First-principles data

* the aqueous equilibrium [Ru(C3H4N2)(H2O)5]²⁺ + C3H4N2 ⇌ [Ru(C3H4N2)2(H2O)4]²⁺ + H2O, ligand, in any protonation state: pyrazole: PBE0-D3(BJ)/SMD//B3LYP-D4 with no outer waters (remark: the same calculation in ωB97M-V/SMD missed its lab check; the method's mean absolute error on like measurements is 10.0 log units) log K for binding at 25 °C 9.4